Calculated properties

crystal, functional, remark, "molar enthalpy of reaction, Δ_rH_m, at 298 K [kJ mol⁻¹]"
gas-phase reaction GaH2Ph → GaH + C6H6, ωB97M(2)//PBE0-D3(BJ), not checked against measurements, 64.6